First-principles data

BaSrZr$_{2}$O$_{6}$ in Amm2
functional: LDA (VWN)
computed band gap: 3.25 eV